Computed values

LDA gives RuPdPtO$_{6}$ [P312] (remark: doubtful: it includes the strain energy of another functional's geometry) an energy of mixing from RuPd2O6 and RuPt2O6 in the P-31m structure of -3.603 meV/atom.